Computed values

Mo1 N2 Ti1 in P6₃/mmc, (0001) plane strained biaxially by -1% / PBE+rVV10L / density of states within about 0.2 eV of the Fermi energy 0.360 states/eV per atom
Ge1 Si1 Ta1 Ti1 in Pmmm, (001) plane strained biaxially by -1% / DFT-PBEsol / density of states within about 0.2 eV of the Fermi energy 0.471 states/eV per atom / energy difference ΔE with respect to the unstrained lattice 2.088 meV atom⁻¹ / ⟨σ_∥⟩ (tension positive) -2.055 GPa